DFT results

crystal & symmetry & case & theory & computed E$_{gap}$ [eV] \\
\hline
Na4NpO5 & I4/m & - & HSE06 & 4.08 \\
NiAg2Cu4 & R3m & (11-20) surface, 6.6 Å film & HSE06 & 0.00 \\
N$_{2}$STh$_{2}$ (11$\bar{2}$0) & P$\bar{3}$m1, #164 & 8.0 Å film & HISS+SOC & 2.84 \\
NiSi$_{2}$Ti & - & (100) thin film, about 11 Å thick (on the ordered crystal's own axes), with Hf for the outermost Ti & HSE06 & 0.00 \\
GaIrRhZn (110) & F$\bar{4}$3m, #216 & 4.2 Å film & HSE12 & 0.00 \\
S$_{6}$Sn$_{2}$Ti & R$\bar{3}$, #148 & 2D sheet, 1 layer & PBEsol+DMFT & 0.64 \\
PdRh$_{2}$Ti$_{3}$ (110) & P4/mmm, #123 & 6.1 Å film & HSE06 & 0.00 \\
As$_{2}$Cu$_{2}$Sr & - & (100) thin film, about 11 Å thick (on the ordered crystal's own axes), with Ni for the outermost Cu & HSE06 & 0.00 \\
La4InGa3 & R-3m & (11-20) surface, 10.6 Å film & HSE12s & 0.00 \\
Cl$_{6}$CsV & F$\bar{4}$3m, #216 & - & HISS & 2.63 \\
Ti2Pd2Ag & P4/mbm & (100) surface, 11.1 Å film & HISS & 0.00 \\
Zn3In & - & (001) film, about 8 Å thick, with Pb for the outermost In & HSE06 & 0.00 \\